| Crystal | Space group | System | Theory | Remark | Result |
|---|---|---|---|---|---|
| sodium peroxide (NaO) | P-62m | - | r2SCAN | - | reciprocal of the direction-averaged inverse hole effective mass 2.674 m0 |
| Nb2WMoS8 | Cm | -4.5% uniaxial strain along [001], other dimensions held | LDA | - | energy difference ΔE with respect to the unstrained lattice 25.54 meV/atom; applied uniaxial stress (σ > 0 for tension) -10.90 GPa |
| manganese(II) telluride (MnTe) | P6_3/mmc | under biaxial strain of +2.4% in the (0001) plane | PBEsol | - | strain along the (0001) plane normal -2.014 % |
| HfMo2Si6 | C222 | - | LAK | doubtful: it includes the strain energy of another functional's geometry | formation enthalpy -0.31 eV per atom |